Computed values

Calculations on Fe substituting for Ru in MgLa4Ru (F-43m) (1 in 4) with hybrid DFT (HSE06) (remark: doubtful: it includes the strain energy of another functional's geometry) yield a ΔE_sub of 2.99 eV.